Task: estimate the EAM (force field) result for Ag<sub>3</sub>Cu (space group P-6m2, No. 187).
Answer: lowest optical-branch frequency at the BZ center (negative for an imaginary mode) 55.38 1/cm

Task: estimate the PET-OMat-S (machine-learned potential) result for K<sub>2</sub>PbSSe (space group P2<sub>1</sub>/m, No. 11).
Answer: lowest optical-branch frequency at the BZ center (negative for an imaginary mode) 36.23 1/cm

Task: estimate the MACE-MPA-0 (machine-learned potential) result for NbNi<sub>2</sub> (space group I4/mmm, No. 139).
Answer: lowest optical-branch frequency at the BZ center (negative for an imaginary mode) 161.9 1/cm

Task: estimate the EAM (force field) result for CoNi<sub>2</sub>Pd (space group P-6m2, No. 187).
Answer: lowest optical-branch frequency at the BZ center (negative for an imaginary mode) 69.10 1/cm

Q: What does MACE-MPA-0 (machine-learned potential) give for Al<sub>2</sub>HfTi<sub>2</sub> (space group P4/mbm, No. 127)?
A: The lowest optical-branch frequency at the BZ center (negative for an imaginary mode) is 65.23 1/cm.

Q: What does PBEsol give for MgCo3Al2 (space group P4/mmm)?
A: The lowest optical-branch frequency at the BZ center (negative for an imaginary mode) is 155.3 1/cm.

Q: What does PET-OMAD-S (machine-learned potential) give for Pd<sub>4</sub>Si (space group P4/nbm, No. 125)?
A: The lowest optical-branch frequency at the BZ center (negative for an imaginary mode) is 73.07 1/cm.

Q: What does PET-OMat-S (machine-learned potential) give for CoNi<sub>6</sub>Pt<sub>5</sub> (space group Immm, No. 71)?
A: The lowest optical-branch frequency at the BZ center (negative for an imaginary mode) is 83.96 1/cm.

Task: estimate the PBEsol result for Ti5MnPt6 (space group Immm).
Answer: lowest optical-branch frequency at the BZ center (negative for an imaginary mode) 76.70 1/cm

Q: What does PBEsol give for Au<sub>2</sub>Ge<sub>2</sub>MgSr (space group P-3m1, No. 164)?
A: The lowest optical-branch frequency at the BZ center (negative for an imaginary mode) is 53.17 1/cm.

Q: What does MEAM (force field) give for Mo<sub>2</sub>Pd<sub>3</sub> (space group I4/mmm, No. 139) (remark: doubtful: it relaxed to a cell whose proportions differ from the given one's by over 8%)?
A: The lowest optical-branch frequency at the BZ center (negative for an imaginary mode) is 81.97 1/cm.

Task: estimate the PBEsol result for AsPSb<sub>2</sub>Zr<sub>4</sub> (space group P-3m1, No. 164).
Answer: lowest optical-branch frequency at the BZ center (negative for an imaginary mode) 93.93 1/cm

Task: estimate the PBEsol result for Au<sub>12</sub>Ge (space group Im-3, No. 204).
Answer: lowest optical-branch frequency at the BZ center (negative for an imaginary mode) 32.09 1/cm

Task: estimate the SevenNet-l3i5 (machine-learned potential) result for Cu<sub>6</sub>Ni<sub>5</sub>Rh (space group P2/m, No. 10).
Answer: lowest optical-branch frequency at the BZ center (negative for an imaginary mode) 71.68 1/cm

Q: What does SevenNet-0 (machine-learned potential) give for GaSb<sub>3</sub>SnZn (space group Imm2, No. 44)?
A: The lowest optical-branch frequency at the BZ center (negative for an imaginary mode) is 34.55 1/cm.

Q: What does MACE-MPA-0+D3(BJ) (machine-learned potential) give for O<sub>3</sub>Sn<sub>2</sub>Zn (space group Pmmn, No. 59)?
A: The lowest optical-branch frequency at the BZ center (negative for an imaginary mode) is 32.71 1/cm.

Q: What does MACE-MPA-0 (machine-learned potential) give for Ag<sub>2</sub>LaY<sub>3</sub> (space group P4/mmm, No. 123)?
A: The lowest optical-branch frequency at the BZ center (negative for an imaginary mode) is 47.17 1/cm.

Q: What does PBEsol give for Hf2Ru6C (space group Fm-3m)?
A: The lowest optical-branch frequency at the BZ center (negative for an imaginary mode) is 98.43 1/cm.

Q: What does PBEsol give for Ag3CuAl3 (space group I4mm)?
A: The lowest optical-branch frequency at the BZ center (negative for an imaginary mode) is 55.81 1/cm.

Task: estimate the rVV10 result for Br<sub>6</sub>Ca<sub>2</sub>Hg (space group C2/m, No. 12).
Answer: lowest optical-branch frequency at the BZ center (negative for an imaginary mode) 27.67 1/cm

Q: What does PET-OMat-S (machine-learned potential) give for C<sub>2</sub>N<sub>2</sub>Nb<sub>3</sub>Ta (space group P-6m2, No. 187)?
A: The lowest optical-branch frequency at the BZ center (negative for an imaginary mode) is 95.44 1/cm.

Q: What does PBEsol give for Al<sub>3</sub>Ni<sub>2</sub>Ru<sub>3</sub>Ti<sub>2</sub> (space group P4mm, No. 99)?
A: The lowest optical-branch frequency at the BZ center (negative for an imaginary mode) is 76.95 1/cm.

Task: estimate the MACE-MPA-0 (machine-learned potential) result for AgNiTi (space group I4mm, No. 107).
Answer: lowest optical-branch frequency at the BZ center (negative for an imaginary mode) 135.1 1/cm

Q: What does PET-OMat-S (machine-learned potential) give for Au<sub>3</sub>GeLa (space group Cm, No. 8)?
A: The lowest optical-branch frequency at the BZ center (negative for an imaginary mode) is 37.64 1/cm.

Task: estimate the SevenNet-0 (machine-learned potential) result for AlNiSc<sub>2</sub> (space group P4/mmm, No. 123).
Answer: lowest optical-branch frequency at the BZ center (negative for an imaginary mode) 110.6 1/cm

Task: estimate the PET-MAD-S 1.6 (machine-learned potential) result for BaBiK (space group P6<sub>3</sub>/mmc, No. 194).
Answer: lowest optical-branch frequency at the BZ center (negative for an imaginary mode) 52.27 1/cm

Task: estimate the PBEsol result for AsBiPd (space group P2<sub>1</sub>3, No. 198).
Answer: lowest optical-branch frequency at the BZ center (negative for an imaginary mode) 51.22 1/cm

Q: What does PBEsol give for CoNi2Al2 (space group I4/mmm)?
A: The lowest optical-branch frequency at the BZ center (negative for an imaginary mode) is 176.5 1/cm.

Q: What does PBEsol give for GeNiV (space group P2<sub>1</sub>/m, No. 11)?
A: The lowest optical-branch frequency at the BZ center (negative for an imaginary mode) is 98.78 1/cm.

Task: estimate the PBEsol result for SnHg3S4 (space group I-42m).
Answer: lowest optical-branch frequency at the BZ center (negative for an imaginary mode) 21.25 1/cm

Q: What does SevenNet-l3i5 (machine-learned potential) give for Ti2VO4 (space group Fdd2) (remark: doubtful: it relaxed to a cell whose proportions differ from the given one's by over 8%)?
A: The lowest optical-branch frequency at the BZ center (negative for an imaginary mode) is -66.62 1/cm.

Q: What does PET-OMat-S (machine-learned potential) give for Au<sub>3</sub>Pd<sub>4</sub>Ti<sub>4</sub> (space group I4/mmm, No. 139)?
A: The lowest optical-branch frequency at the BZ center (negative for an imaginary mode) is 44.76 1/cm.